Calculated properties

formula & symmetry & system & method & remark & result & observed \\
\hline
SnMn$_3$ & Fm$\bar{3}$m & -4.5% uniaxial strain along [001] & PBEsol+DMFT & not the ground state & calculated band-gap energy 0.00 eV & unstrained SnMn3 (P63/mmc): band gap = 0 eV (a metal, no gap) \\
Ta$_2$N (ditantalum nitride) & P$\bar{3}$1m & - & DFT (PBEsol) & - & mean atomic volume 13.1 Å³ per atom & - \\
SeO$_2$ (selenium dioxide) & P4$_2$/mbc & at 1.5 GPa & r2SCAN+D3(BJ) & - & optical absorption threshold at 10 per micron 4.360 eV; reflectance R at λ = 589 nm 13.81 %; refractive index at a wavelength of 589 nm 2.183; absorption index k at 589 nm 0.000; refractive index at a wavelength of 193 nm 2.003; absorption index k at 193 nm 1.364 & SeO2 (P42/mbc) at ambient pressure: refractive index = 1.76 (at 589 nm) \\
Al$_3$PtTi$_2$ & P6$_3$/mmc & - & EAM (force field) & doubtful: it relaxed to a cell whose proportions differ from the given one's by over 8% & arithmetic mean of the Voigt and Reuss shear moduli 21.31 GPa; modulus of elasticity (Hill average) 59.64 GPa; elastic stiffness coefficient c$_{11}$ 130.0 GPa; elastic stiffness coefficient c$_{12}$ 78.87 GPa; elastic stiffness coefficient c$_{13}$ 85.36 GPa; elastic stiffness coefficient c$_{33}$ 132.4 GPa & - \\